Simulation summary

| Formula | Symmetry | Functional | Result |
|---|---|---|---|
| ordered Ba0.5Sr0.5In0.25Ga0.75Al | #107 | DFT-r2SCAN | electronic DOS in a window of about ±0.4 eV centered on the Fermi energy 0.290 states/eV per atom; highest Γ-point phonon frequency of the simulation cell 266.3 cm⁻¹; ΔH_mix relative to BaSrGa2Al2 (P4mm) and BaSrIn2Al2 (P4mm) 5.306 meV atom⁻¹ |
| V2Pd5Pt | I4/mmm | DFT-PBEsol | electronic DOS in a window of about ±0.4 eV centered on the Fermi energy 1.008 states/eV per atom; spin polarization near EF 73.32 %; shear modulus (VRH average) 100.9 GPa; E_Hill 263.0 GPa; highest Γ-point phonon frequency of the simulation cell 252.4 cm⁻¹; highest spin magnetic moment among all atomic sites 1.312 Bohr magnetons |
| Ti4Ta4CrMo | #2 | HSE12s | electronic DOS in a window of about ±0.4 eV centered on the Fermi energy 0.893 states/eV per atom; ΔH_mix relative to Ti2Ta2Mo (C2/m) and Ti2Ta2Cr (C2/m) 8.423 meV atom⁻¹ |
| Y4HfZrZn6 | C2/m | DFT-HSE06 | electronic DOS in a window of about ±0.4 eV centered on the Fermi energy 0.656 states/eV per atom; ΔH_mix relative to Y2ZrZn3 (P-3m1) and Y2HfZn3 (P-3m1) -0.346 meV atom⁻¹ |